First-principles data

Within PBEsol+DMFT, a neutral S vacancy defect (next to 1 Mn and 2 Sn) in SnMn2S6 (space group C2/m) (27-atom simulation cell) is found to have a max. long-lived d moment (PM state) of 3.868 μB and a maximum equal-time d-shell moment of 4.000 μB.

Within MVS, Zn12Mn (space group Im-3) is found to have an electronic density of states near the Fermi level (within about 0.4 eV) of 0.366 states/eV per atom, a near-EF spin polarization of -12.15 % and a largest local spin magnetic moment μ_spin of 3.392 μB.

Within HSE, a freestanding sheet of ordered Hf0.8Zr0.2S1.6Te0.4 is found to have a CBM depth below vacuum of 4.82 eV.

The (010) surface of CsH2I (space group Pmmn) (11.1 Å film) was studied in HSE, where its calculated minimum direct band gap equals 4.886 eV.

Within HSE, Ga3Zn6Au3Sr2Ba (space group Fmm2) (remark: doubtful: it includes the strain energy of another functional's geometry) is found to have an E_mix (ref. BaAuZn2Ga and SrAuZn2Ga, both I4mm) of 0.817 meV per atom.

Lu2S2Te (space group Immm) was studied in PET-OMat-S (machine-learned potential), where its lowest q = 0 optical phonon frequency ν_opt (minus sign if imaginary) equals 34.62 cm^-1.

Within r²SCAN, an Al3CuRu2(010) slab (space group Cmmm) (6.2 Å slab) is found to have an electronic density of states near the Fermi level (within about 0.2 eV) of 0.412 states/eV per atom.

Hg at the In position (next to 1 As and 5 Sb) in In7As3Sb4 (space group C2/m) (1/21 substitution) was studied in optB86b-vdW, where its electronic density of states near the Fermi level (within about 0.4 eV) equals 0.533 states/eV per atom.

Within PBEsol+DMFT, GdFeO3-type bismuth manganite is found to have a max. long-lived d moment (PM state) of 3.885 μB and a maximum equal-time d-shell moment of 4.007 μB.

Within GGA-PBEsol, Sr at the K position (12-fold site) in Zn2K3F7 (space group I4/mmm) (1/6 substitution) is found to have a substitutional energy of -0.25 eV.

a Sn2OFBr(110) slab (space group Cmme) (5.1 Å slab) was studied in HSE, where its E_surf equals 0.07 J m-2.

A neutral Rh vacancy defect in Pt3RhCa2 (space group R-3m) (24-atom simulation cell) was studied in r²SCAN, where its electronic density of states near the Fermi level (within about 0.4 eV) equals 0.514 states/eV per atom.